First-principles data

Mg solute at the Σ9(114)[1-10] STGB in fcc Ir, Ir substitutional site, 0.5 Å off the boundary plane, 1 solute/1.25 nm² by r²SCAN (remark: this method missed its lab check) => energy change on moving the solute from a substitutional site in bulk Ir to the segregation site -0.30 eV
ordered Hf₀.₅Zr₀.₅O₂ (Pc), Sb-for-Hf substitution (SbHf), net magnetization 1 μB (q = -2), 0 μB (q = -3), metastable geometry for q = -2 by r²SCAN (remark: one charge is never the lowest (negative U); the same atoms are lower as another defect) => offset ΔQ of the potential energy curve minima for charge states -2 and -3 4.87 amu^½ Å, maximum atomic displacement between charge states -2 and -3 0.44 Å
zinc-blende BN, Mn-for-B substitution (MnB), net magnetization 1 μB (q = +1), 2 μB (q = 0), metastable geometry for q = 0 by HSE06 + one-dimensional multiphonon theory (remark: a lower electronic state was found; other routes probably dominate; such values missed their lab check badly, and real capture can be far faster) => hole capture cross section by direct multiphonon emission at 300 K for the defect in charge state 0 5.8e-21 cm², hole capture cross section by direct multiphonon emission at 150 K for the defect in charge state 0 3.6e-21 cm², hole capture cross section by direct multiphonon emission at 450 K for the defect in charge state 0 1.4e-20 cm², direct multiphonon hole capture coefficient at 300 K for the defect in charge state 0 6.7e-14 cm³/s, apparent activation energy E_σ for hole capture at charge 0, from the cross-section near 300 K 0.04 eV
corundum (Al₂O₃), Y–Ge complex (YAl–GeAl), charge 0, spin 1/2, about C3 symmetry, nucleus: O with 2 Al at 1.83 to 1.85 Å, 1 Ge at 2.12 Å and 1 Y at 2.27 Å, 2.12 Å from the atom with the most spin, mean of 3 alike by HSE (remark: this charge is never the stable one) => PAW-sphere p spin population of the atom 0.053 electrons
uncovered (100) face of copper, band of the antisymmetric deformation of CH3 bonded to N (3 modes per cell) at the reacting site after the step SiMe3(NMe2) → SiMe3* + NMe2*, 1.0 nm² per periodic cell by rev-vdW-DF2 (remark: not checked against measurements; the product may have lower forms) => per-cell infrared absorption intensity for light polarized normal to the surface 2.3 km/mol
*CH₃CHCH → *CH₂CHCH + *H on NiAl(100) (Al-terminated) by rev-vdW-DF2 (remark: this method missed its lab check) => energy barrier for the surface reaction from the adsorbed initial state 0.98 eV
the gas-phase ligand exchange RhCl3 + SiH2Cl2 → RhHCl2 + SiHCl3 by CCSD(T)//ωB97X-D3(BJ) (remark: not checked against measurements; a ground state's spin is unsure; its basis overbinds saddles with such heavy atoms, so the barrier is probably too low) => enthalpy of activation at 298 K (singlet pathway, from separated reactants) -87.9 kJ/mol
half-monolayer (2×1) phase of O in triply coordinated sites on Mo(110), C atom (in C4H10N; bonded to 2 H, N and C; one of 2 alike) of reacted Hf(NEt2)4 (split into C12H30HfN3 (on O) and C4H10N (on Mo)), adsorbed at an areal density of 0.55/nm² by RPBE ΔSCF on r²SCAN+rVV10 geometries (remark: its lab check passed, but had no case like this; other products may be lower) => C 1s binding energy (referenced to the Fermi level, calibrated to one measured line) 285.16 eV
a (111) superlattice of perovskite SrTiO3 and BaZrO3, 2 and 2 cation planes in turn, stress-free, space group P1, pseudocubic axes a ≤ b ≤ c, single domain at 0 K and fixed strain by LDA (remark: the same calculation in r2SCAN+rVV10 missed its lab check; functionals disagree on how polar it is; the cell is polar, so this may be a frozen ferroelectric's response; omits the quantum motion that keeps real SrTiO3 non-polar) => average static dielectric constant 170, static dielectric constant perpendicular to the layers 96.8, ε_s along a 188, static dielectric tensor component ε_bb 188, c-axis static dielectric constant 134
zinc-blende ZnSe (F-43m), Se on Zn's site, net spin 0 μB at charge 0 and 1 μB at charge -1 by r²SCAN (remark: a lower electronic state was found; such energies were too low in their lab check) => vertical photoionisation energy for electron release from charge state -1 1.28 eV, vertical PL energy, valence band hole captured by the defect at q = -1 0.60 eV
bimolecular gas-phase exchange RhHCl₂ + SiH₄ → RhH₂Cl + SiH₃Cl by ωB97X-D3(BJ) => ΔS‡(298 K, 1 bar) from separated reactants on the triplet surface -150.6 J/(mol K), zero-point component of ΔH‡ for the S = 1 pathway vs. separated reactants 6.2 kJ/mol
reaction Ni(tmeda)Cl2* → NiCl2* + tmeda* on Al-terminated Ni2Al3(10-11), tmeda: tetramethylethylenediamine by harmonic transition-state theory on optB88-vdW//rev-vdW-DF2 (remark: the same calculation in rev-vdW-DF2 missed its lab check on barriers; it probably has a faster way to split; no saddle, and the path may rise further) => log10 of the forward rate coefficient in s⁻¹ at 200 °C 9.2, log10 of the forward rate coefficient in s⁻¹ at 300 °C 9.9, log10 of the forward rate coefficient in s⁻¹ at 400 °C 10.3, log10 of the site-normalized backward rate constant in s⁻¹ at unit coverages, 300 °C 8.5, log10 of the reactive sticking coefficient at 300 °C 0.0